We ran r2SCAN ΔSCF on palladium replacing aluminum (PdAl) in wurtzite aluminium nitride (charge -3, atom: Al with 4 N at 1.84 to 1.98 Å and 1 Pd at 2.58 Å, 2.6 Å from the defect) (remark: such values missed their lab check, which had only other elements) and found that its ΔBE(Al 2p) vs. defect-free bulk is -1.66 eV, its initial-state contribution to the Al 2p core-level shift relative to the perfect crystal is -1.50 eV and its core-hole screening component of the aluminum 2p XPS chemical shift vs. the defect-free crystal is -0.16 eV.
We ran r2SCAN+rVV10 on the band of the antisymmetric C-H stretch of CH2 bonded to C and N (one mode per cell) at the reacting site after the step O-H* + SiMe3(NEt2) → O-SiMe2(NEt2)* + CH4 on OH-terminated α-cristobalite SiO2(101) with 4.9 single Si-OH groups per nm² (cell area 1.6 nm²) (remark: the product may have lower forms) and found that its average length of the stretching bonds is 1.094 Å and its longitudinal Cartesian force constant between the bonded atoms is 29.4 eV/Å².
We ran DFT (r2SCAN) on Cl_Sc substitution at the metastable configuration of the coincidence-site-lattice interface between Al3Sc(111) and N-terminated wurtzite AlN(000-1) (solute replacing Sc, d = 1.3 Å from the interface plane, solute density 1/1.16 nm⁻², coincidence cell 4:13, twist 13.9°, ε(AlN) = 3.2%, 3.2%) (remark: not checked against measurements; an idealized interface, with no sites tried inside the AlN; the clean interface may be only metastable; the solute relaxes over 1 Å off that site) and found that its segregation energy relative to a substitutional site in bulk Al3Sc (negative = favorable segregation) is -3.82 eV.
When Fe on Ga's site with added H near the interface of Si3N4 on the polar faces of GaN (3.2 Å into the GaN from its (0001) gallium-face interface with Si3N4 (interface 1)) is calculated with hybrid DFT (HSE06) (remark: one site in one model; its depth differs with its charge; this method missed its lab check), the Fermi contact coupling of 57Fe at the atom carrying the most spin, charge state 0 is -24.1 MHz.
We ran PBE0-D3(BJ)/SMD//B3LYP-D4 with no outer waters on the aqueous-phase ligand substitution [Co(H2O)6]²⁺ + C7H5N2⁻ → [Co(C7H6N2)(OH)(H2O)3]⁺ + 2 H2O (ligand, in any protonation state: benzimidazole) (remark: the same calculation in ωB97M-V/SMD missed its lab check; the method's mean absolute error on like measurements is 10.0 log units) and found that its log10 of the complex formation constant at 25 °C is 10.7.
When an O atom (neighbours Ga at 1.83 Å (which has 4 O), Ga at 1.90 Å (4 O), Zn at 2.00 Å (4 O); 2.4 Å from the defect) at an O vacancy (charge +2; the missing O was bonded to 2 Ga and 1 Zn; nearest metals Ga at 2.3 Å, Zn at 2.4 Å, Ga at 2.6 Å, Ga at 3.5 Å and Ga at 3.6 Å) in amorphous In-Ga-Zn oxide (In:Ga:Zn = 1:4:1) (1 eV broadening, energy scale calibrated to ZnO's measured peak) is calculated with r2SCAN with a full core hole (remark: such values missed their lab check; a learned potential made the glass), the leading-edge position of the O K-edge XAS at σ_abs = 0.25 Mb is 532.43 eV, the absorption-weighted mean photon energy ⟨E⟩ at the O K edge from 528 to 548 eV is 538.70 eV, the oxygen K-edge absorption peak energy (1st of 4 peaks) is 534.1 eV, the position of the 2nd of 4 oxygen K-edge absorption peaks is 538.5 eV, the photon energy at the 3rd of 4 O K-edge absorption maxima is 542.2 eV and the photon energy of the 4th of 4 absorption maxima at the oxygen K edge is 546.5 eV.
We ran PBEsol on HSE06 geometries on Sb on Si's site next to Te on Si's site in diamond cubic Si in Fd-3m (charge 0, spin 1/2, about C3v symmetry, nucleus: Si with 4 Si at 2.34 to 2.36 Å, 5.75 Å from the atom with the most spin, mean of 3 alike) (remark: the cell is far too small for this state; the isotropic part lacks core polarization) and found that its ²⁹Si isotropic hyperfine coupling constant is -22.4 MHz and its anisotropic part b of the silicon-29 hyperfine interaction (where A∥ = a + 2b) is -0.34 MHz.
When cobalt replacing gallium (CoGa) in zinc-blende gallium(III) antimonide in F-43m (defect charge -1, spin moment 3 μB, concentration 1·10²⁰ cm⁻³, neglecting scattering by free electrons and holes) is calculated with PBEsol (partly with r2SCAN force constants) + T-matrix and Boltzmann transport (remark: the same calculation in r2SCAN missed its lab check on dopants that give free carriers; the defect's scattering is probably a little low; leaves out scattering by the defect's spin or reorientation; the host's gap nearly or wholly closes in this functional), the κ_lat(200 K) is 35.9 W/m·K, the κ_lat(400 K) is 17.4 W/m·K and the κ_lat(600 K) is 10.8 W/m·K.